First-principles data

Task: estimate the HSE06 result for AgAlPbSe4 (I-4).
Answer: me* 0.19 m_0

Q: What does r²SCAN give for orthorhombic AsBa2BiLi2 (Ama2, No. 40) (remark: doubtful: the cell isn't fully relaxed)?
A: The me* is 0.38 m_0.

Task: estimate the HSE06+D3 result for rhombohedral Cl6W (R-3, No. 148) (P = 1.5 GPa) (remark: doubtful).
Answer: me* 1.05 m_0

Task: estimate the mBEEF result for trigonal CCl2Lu2 (P-3m1, No. 164) (in the Sc2CCl2 lattice).
Answer: me* 0.39 m_0

Task: estimate the PBEsol result for trigonal Cl6Mn2Pb (P-31m, No. 162) (uniaxial strain ε = -2% along [0001]).
Answer: me* 1.28 m_0

Task: estimate the rev-vdW-DF2 result for stibnite S3Sb2 (Pnma, No. 62) ((100) biaxial strain, ε = -0.75%).
Answer: me* 0.43 m_0

Task: estimate the PBEsol+D3(BJ) result for monoclinic C4H4O2 (P2_1, No. 4) (P = 0.5 GPa).
Answer: me* 1.84 m_0

Task: estimate the HSEsol result for rhombohedral BeLi2MgN2 (R3m, No. 160).
Answer: me* 0.37 m_0

Q: What does GLLB-SC give for trigonal As4GeS7 (P-3m1, No. 164)?
A: The me* is 0.27 m_0.

Q: What does LDA give for 2H-AlCuO2 (P6_3/mmc, No. 194) (uniaxial strain ε = +2.4% along [11-20])?
A: The me* is 0.70 m_0.

Q: What does rVV10 give for monoclinic C6H6INO (P2_1, No. 4) (remark: doubtful)?
A: The me* is 4.26 m_0.

Q: What does HSE06+D3 give for rhombohedral CIN (R3m, No. 160) (P = 1 GPa)?
A: The me* is 0.82 m_0.

Q: What does r²SCAN give for trigonal AlO3Si (P-31m, No. 162) (uniaxial strain ε = -2% along [1-100])?
A: The me* is 2.40 m_0.

Q: What does vdW-DF2 give for rhombohedral BiS3Sc (R3c, No. 161) ((0001) biaxial strain, ε = -2%)?
A: The me* is 0.71 m_0.

Q: What does HISS give for ZrSSe (Pmn21)?
A: The me* is 0.66 m_0.

Q: What does TASK give for trigonal Al4In2P5Sb (P3m1, No. 156)?
A: The me* is 0.37 m_0.

Task: estimate the PBEsol result for trigonal Pb2SSe3Sn2 (P3m1, No. 156) (P = 3 GPa).
Answer: me* 0.16 m_0

Q: What does r²SCAN give for rhombohedral AlGa3O6 (R3, No. 146) ((0001) biaxial strain, ε = +1%)?
A: The me* is 0.29 m_0.

Task: estimate the r²SCAN+D3(BJ) result for triclinic C30H20 (P-1, No. 2) (P = 2 GPa) (remark: doubtful: the cell isn't fully relaxed).
Answer: me* 2.50 m_0

Q: What does r²SCAN give for wurtzite OZn (P6_3mc, No. 186) ((10-10) biaxial strain, ε = +1.2%)?
A: The me* is 0.18 m_0.
As measured, unstrained OZn (wurtzite, P63mc) has an electron mass of 0.27 m_e.

Q: What does HSE06 give for tetragonal GePb5S3Se3 (P4/mmm, No. 123)?
A: The me* is 0.18 m_0.

Q: What does vdW-DF-cx give for tetragonal Br2K4O (I4/mmm, No. 139) (uniaxial strain ε = +1% along [110])?
A: The me* is 0.40 m_0.

Task: estimate the mBEEF result for orthorhombic AsHgPSr2 (Cmc2_1, No. 36).
Answer: me* 0.15 m_0

Q: What does GLLB-SC give for monoclinic C2HgN2Se2 (C2/m, No. 12)?
A: The me* is 0.69 m_0.